Simulation summary

1. SiC (P6₃mc, No. 186), silicon interstitial at the 90-degree Si-core basal-plane Shockley partial, 4H polytype, Burgers vector 1/3⟨1-100⟩, line along ⟨11-20⟩, glide plane (0001), core structure: glide set, with the double-period reconstruction, one defect per 12.3 Å of line: dielectric-dependent r2SCAN hybrid on r2SCAN geometries (remark: the same calculation in r2SCAN missed its lab check in Si) defect–dislocation binding energy at midgap E_F, q = +1 at the core and q = +2 in the bulk, positive for attraction 4.37 eV
2. GaAs (F4̄3m, No. 216), sulfur on the arsenic sublattice at the As-core 30° Shockley partial dislocation, Burgers vector 1/6⟨112⟩, line along ⟨110⟩, glide plane (111), core structure: glide set, with its core atoms paired along the line, one defect per 16.0 Å of line: HSE06 on r2SCAN geometries (remark: the same calculation in r2SCAN missed its lab check in Si; includes the potential of a charged line, which depends on the cell) defect–dislocation binding energy at midgap E_F, q = -1 at the core and q = +1 in the bulk, positive for attraction 0.81 eV, defect–dislocation interaction energy at defect charge q = +1, with attraction counted as positive 0.10 eV
3. Si (Fd3̄m, No. 227), carbon interstitial at the 90° Shockley partial, Burgers vector 1/6⟨112⟩, line along ⟨110⟩, glide plane (111), core structure: glide set, with the double-period reconstruction, one defect per 15.4 Å of line: HSE06 on r2SCAN geometries (remark: the same calculation in r2SCAN missed its lab check) binding energy to the dislocation (positive = attractive) at a Fermi level 0.09 eV above the VBM 1.70 eV, binding energy to the dislocation (positive = attractive) at a Fermi level 0.97 eV above the VBM 1.87 eV
4. Mo (Im3̄m, No. 229), substitutional Sb on the Mo site at the 1/2⟨111⟩ 71° mixed dislocation, Burgers vector 1/2⟨111⟩, line along ⟨111⟩, glide plane (110), one defect per 8.1 Å of line: RPBE on PBEsol geometries (remark: the same calculation in r2SCAN missed its lab check in other metals) E_b to the dislocation, positive if attractive 1.00 eV
5. GaN (P6₃mc, No. 186), sulfur on the nitrogen sublattice at a threading screw dislocation with b = [0001], Burgers vector [0001], line along [0001], lowest core structure found, one defect per 10.4 Å of line: dielectric-dependent r2SCAN hybrid on r2SCAN geometries (remark: the same calculation in r2SCAN missed its lab check in Si) defect–dislocation interaction energy at defect charge q = +1, with attraction counted as positive 1.88 eV
6. W (Im3̄m, No. 229), substitutional Cr on the W site at the 1/2⟨111⟩ screw dislocation, Burgers vector 1/2⟨111⟩, line along ⟨111⟩, one defect per 8.2 Å of line: RPBE on PBEsol geometries (remark: the same calculation in r2SCAN missed its lab check) E_b to the dislocation, positive if attractive 0.16 eV
7. Ge (Fd3̄m, No. 227), substitutional Sn on the Ge site at the 90° Shockley partial dislocation, Burgers vector 1/6⟨112⟩, line along ⟨110⟩, glide plane (111), core structure: glide set, with the double-period reconstruction, one defect per 16.1 Å of line: HSE06 on r2SCAN geometries (remark: the same calculation in r2SCAN missed its lab check in Si; an electronic state is unsure) defect–dislocation interaction energy at defect charge q = 0, with attraction counted as positive 0.36 eV
8. Rh (Fm3̄m, No. 225), Rh-site Os impurity at the 60° dislocation (b = 1/2⟨110⟩), Burgers vector 1/2⟨110⟩, line along ⟨110⟩, glide plane (111), one defect per 8.0 Å of line: r2SCAN on PBEsol geometries (remark: this method missed its lab check in other metals; only the best place tried, as it's hardly bound or is repelled) E_b to the dislocation, positive if attractive 0.01 eV
9. Cu (Fm3̄m, No. 225), Cu-site V impurity at the 60° dislocation (b = 1/2⟨110⟩), Burgers vector 1/2⟨110⟩, line along ⟨110⟩, glide plane (111), one defect per 7.6 Å of line: PBEsol (remark: the same calculation in r2SCAN missed its lab check) E_b to the dislocation, positive if attractive 0.12 eV
10. InP (F4̄3m, No. 216), Ga_P at the perfect screw dislocation, Burgers vector 1/2⟨110⟩, line along ⟨110⟩, core structure: glide set, reconstructed with a double period, one defect per 16.7 Å of line: dielectric-dependent r2SCAN hybrid on r2SCAN geometries (remark: the same calculation in r2SCAN missed its lab check in Si) defect–dislocation interaction energy at defect charge q = 0, with attraction counted as positive 1.77 eV